Q: What does r²SCAN give for a W atom occupying an Al lattice site in GaAl3P4 [P-43m, cubic] (an ordered alloy) (remark: this charge state isn't settled)?
A: The distance from the W atom to its nearest neighbour, P (charge -1) is 2.35 Å and the displacement of the W atom from the lattice site (charge -1) is 0.00 Å.